Simulation summary

When a substitutional P impurity at the Cu site (P_Cu) in delafossite copper gallium oxide (R3̄m, rhombohedral) (14.3% P doping) is calculated with r2SCAN, the lattice parameter along the a axis is 2.955 angstrom, the length of lattice vector c is 17.33 angstrom, the mean dopant–neighbour distance over the 2 closest atoms is 1.952 angstrom and the lattice volume change on a per-atom basis is 0.320 %. We ran r²SCAN+D3(BJ) on a substitutional Sb impurity at the Te site (Sb_Te) (site 3 of 3) in W₂Mo₂S₅Te₃ (P3m1, trigonal) (1 in every 9 substituted) and found that its lattice parameter along the a axis is 3.297 angstrom, its length of lattice vector c is 26.07 angstrom, its mean dopant–neighbour distance over the 3 closest atoms is 2.780 angstrom and its lattice volume change on a per-atom basis is -0.127 %.